Simulation summary

reaction Rh(cod)(Cp)* → Rh(Cp)* + cod* on Rh(211) precovered with 1.1 (Cp) per nm², 1.78 nm² cell, cod: 1,5-cyclooctadiene by optB88-vdW//rev-vdW-DF2 (remark: the same calculation in rev-vdW-DF2 missed its lab check on clean surfaces' barriers; an adsorbate's ring lies on the surface, and has nearly left its metal; DFT didn't follow the whole path) => activation barrier from the adsorbed reactant 0.45 eV